First-principles data

Compound  Symmetry  Case  Functional  Remark  Result  expt.
SiO2 (silicon(IV) oxide)  P1, #1  -  HSE06  -  calculated widest gap near the Fermi level 7.575 eV; calculated gap between filled and empty levels 7.575 eV  SiO2 (phase not stated): band gap = 9.0 eV (300 K)
Al6O12SSr4  I-43m, #217  Sn_Al, substitution level 1/12  MS0  doubtful: it includes the strain energy of another functional's geometry  substitution energy 6.4 eV  -